Calculated properties

compound	symmetry	system	functional	remark	adsorption energy of CO in the RPA [eV]
Au₇Ir₃Zr₅ (001)	Cm, monoclinic	sites: 2	RPA, on RPBE's structures	-	-1.68
ordered Hf₀.₇₅Zr₂.₂₅O (0001)	R32, rhombohedral	-	RPA, on RPBE's structures	-	-2.87
AlTiRu₂ (001)	I4/mmm, tetragonal	-	RPA, on RPBE's structures	-	-1.72
Ru₃W (0001)	P6̄m2, hexagonal	-	RPA, on RPBE's structures	-	-1.46
MnP-type PtSi (011)	-	sites: 2	RPA, on RPBE's structures	-	-0.15
Al₄Zn₃Pd₈Ge (100)	Pm3̄m, cubic	sites: 1	RPA, on RPBE's structures	-	-0.78
fluorite CdF2	Fm-3m	(111) surface, sites: 1	the study of adsorption in the RPA (on RPBE's orbitals and r2SCAN's structures)	-	-0.15
GaNiGe (111)	F4̄3m, cubic	sites: 2	RPA, on RPBE's structures	-	-0.94
Pd₂V₃C₂ (0001)	R3̄m, rhombohedral	sites: 2	RPA, on RPBE's structures	-	-0.69
SnPtRh₂ (0001)	R3̄m, rhombohedral	sites: 2	RPA, on RPBE's structures	-	-1.15
ZrNiTe₂ (0001)	P3m1, trigonal	sites: 2	RPA, on RPBE's structures	-	0.10
Zn₂Ir₅Ta (001)	I4/mmm, tetragonal	sites: 2	RPA, on RPBE's structures	-	-1.36
AuNiCa₂ (001)	Amm2, orthorhombic	sites: 2	RPA, on RPBE's structures	-	-1.34
Ru₃V (001)	C2/m, monoclinic	sites: 2	RPA, on RPBE's structures	-	-1.21
wurtzite GeSi	P63mc	(10-10) surface, sites: 1	RPA, on RPBE's structures	-	-0.23
half-Heusler ZnNiSb (111)	-	sites: 2	RPA, on RPBE's structures	-	-1.26
Pt3Te8	R-3	(10-11) surface	RPA, on RPBE's structures	relaxed again to a volume 8% larger than its try's	-0.35
Pd₈Th (101)	I4/mmm, tetragonal	-	RPA, on RPBE's structures	-	-1.37
Ir₂NiGe₆ (001)	P4/mbm, tetragonal	-	RPA, on RPBE's structures	-	-1.03
WTi₃Sc₄N₈ (011̄2)	R3̄m, rhombohedral	-	RPA, on RPBE's structures	-	-1.09
In₃Rh₂Sb (001)	Fmm2, orthorhombic	sites: 2	RPA, on RPBE's structures	-	-0.53
Zr₅ScN₆ (111)	C2/m, monoclinic	-	RPA, on RPBE's structures	-	-1.68
IrNb (101)	P4/mmm, tetragonal	sites: 2	RPA, on RPBE's structures	-	-1.60
Rh₂Mg₂Sc (001)	I4/mmm, tetragonal	sites: 2	RPA, on RPBE's structures	-	-0.02